pristine Mo(110), surface Mo atom (bonded to H and 10 Mo, and to S of the adsorbate; 0.1 Å above the adsorbate-free surface's top heavy atom) beside reacted MeSH (split into CH3S (on Mo) and H (on Mo)), areal coverage of 0.89 per square nanometer by PBEsol ΔSCF on r²SCAN+rVV10 geometries (remark: its lab check passed, but had no case like this; other products may be lower) -> core-level Mo 3d5/2 binding energy (from the Fermi level, calibrated to one measured line) 227.80 eV, core-level Mo 3d5/2 binding-energy shift (relative to the substrate's own line) -0.10 eV
B atom transfer from adsorbed BBB to the Si-terminated (112) surface of tetragonal MoSi2, leaving B2* by rev-vdW-DF2 (remark: this method missed its lab check; the saddle has no imaginary mode on a rigid slab; the surface itself rearranges; the barrier may be too low, as DFT didn't follow the whole path) -> activation barrier from the adsorbed reactant 1.11 eV
S solute atom in the Σ9 (221)/[1-10] symmetric tilt GB of face-centred cubic Cu, solute on the Cu site 2.2 Å away from the interface plane, boundary area of 0.77 nm² per solute atom by r2SCAN (remark: this method missed its lab check) -> segregation energy from a substitutional site in bulk Cu (negative if bound) -0.38 eV
amorphous indium gallium zinc oxide (In:Ga:Zn = 1:2:1 in atomic ratio) with interstitial hydrogen, q = -1, d(H–Ga) = 1.56 Å, d_min(H···O) = 2.59 Å by r2SCAN (remark: a learned potential made the glass; this method's wavenumbers just missed their lab check) -> highest harmonic wavenumber of H 1914 cm-1, Bader charge of H -0.42 e